DFT results

Al6 Rh1 Si2 (#189); r2SCAN; bulk resistivity times mean free path along the axis where the product is largest: 27.1 ×10⁻¹⁶ Ω m²
Al2 La1 Pd1 (#63); r2SCAN; bulk resistivity times mean free path along the axis where the product is largest: 28.1 ×10⁻¹⁶ Ω m²
Ni3RhAl4 (P4/mmm); r2SCAN; bulk resistivity times mean free path along the axis where the product is largest: 15.1 ×10⁻¹⁶ Ω m²
Cr1 Hf1 Mo1 (#74); r2SCAN; bulk resistivity times mean free path along the axis where the product is largest: 29.6 ×10⁻¹⁶ Ω m²
Ba2 La2 O1 Sb2 (#139); r²SCAN+rVV10; bulk resistivity times mean free path along the axis where the product is largest: 109 ×10⁻¹⁶ Ω m²; spin polarization P of the electric current: 8 %
YCuAgSi2 (I-4m2); r2SCAN; bulk resistivity times mean free path along the axis where the product is largest: 20.2 ×10⁻¹⁶ Ω m²
Ga1 La3 Sn6 (#65); r2SCAN; bulk resistivity times mean free path along the axis where the product is largest: 30.7 ×10⁻¹⁶ Ω m²
Ti2TaNbC4 (P2/m); r2SCAN; bulk resistivity times mean free path along the axis where the product is largest: 10.2 ×10⁻¹⁶ Ω m²
Al1 Ba2 Pt6 Si1 (#166); r2SCAN; bulk resistivity times mean free path along the axis where the product is largest: 60.8 ×10⁻¹⁶ Ω m²
Al3 Ga4 La2 Zn1 (#115); r2SCAN; bulk resistivity times mean free path along the axis where the product is largest: 31.9 ×10⁻¹⁶ Ω m²
C1 Ir2 La2 Si2 (#12); r2SCAN; bulk resistivity times mean free path along the axis where the product is largest: 34.0 ×10⁻¹⁶ Ω m²
Ti3Al2 (R-3m); r2SCAN; bulk resistivity times mean free path along the axis where the product is largest: 21.7 ×10⁻¹⁶ Ω m²; spin polarization P of the electric current: -27 %
Au2 V3 (#139); r2SCAN; bulk resistivity times mean free path along the axis where the product is largest: 24.3 ×10⁻¹⁶ Ω m²
Al4 Ir3 La2 Pd1 (#115); r2SCAN; bulk resistivity times mean free path along the axis where the product is largest: 25.1 ×10⁻¹⁶ Ω m²
Ba3 O6 Pt1 (#12); r2SCAN; bulk resistivity times mean free path along the axis where the product is largest: 110 ×10⁻¹⁶ Ω m²; spin polarization P of the electric current: -100 %
Au8 Cu2 In1 (#12); r2SCAN; bulk resistivity times mean free path along the axis where the product is largest: 11.2 ×10⁻¹⁶ Ω m²
Fe3Pt4Cu2 (C2/m); r2SCAN; bulk resistivity times mean free path along the axis where the product is largest: 16.1 ×10⁻¹⁶ Ω m²; spin polarization P of the electric current: 66 %
Ag1 Ga3 Ti5 (#193); r2SCAN; bulk resistivity times mean free path along the axis where the product is largest: 48.9 ×10⁻¹⁶ Ω m²; spin polarization P of the electric current: 7 %
Pt12 Sn3 V1 (#123); r2SCAN; bulk resistivity times mean free path along the axis where the product is largest: 45.9 ×10⁻¹⁶ Ω m²; spin polarization P of the electric current: 20 %
Ga3 Sr1 Zn1 (#107); r2SCAN; bulk resistivity times mean free path along the axis where the product is largest: 22.5 ×10⁻¹⁶ Ω m²
Al2 Si4 Sr3 (#12); r2SCAN; bulk resistivity times mean free path along the axis where the product is largest: 521 ×10⁻¹⁶ Ω m²
Cu1 Sb3 Sn2 (#9); r²SCAN+rVV10; bulk resistivity times mean free path along the axis where the product is largest: 389 ×10⁻¹⁶ Ω m²
Ca1 Ir8 Y3 (#160); r2SCAN; bulk resistivity times mean free path along the axis where the product is largest: 18.1 ×10⁻¹⁶ Ω m²
In1 Sn1 (#123); r2SCAN; bulk resistivity times mean free path along the axis where the product is largest: 8.57 ×10⁻¹⁶ Ω m²